First-principles data

crystal; symmetry; functional; remark; highest-frequency Γ mode without LO–TO splitting [1/cm]
Pt4Co4Ga; I4/mmm, no. 139; MACE-MPA-0 (machine-learned potential); without LO-TO splitting; 218
ZrTi4Co; P4/mmm, no. 123; SevenNet-l3i5 (machine-learned potential); without LO-TO splitting; 250
Ba3MgRh2O8; P-3m1; MACE-MPA-0 (machine-learned potential); without LO-TO splitting; 647
NaLaRu2O6; P4/mmm, no. 123; SevenNet-l3i5 (machine-learned potential); without LO-TO splitting; 638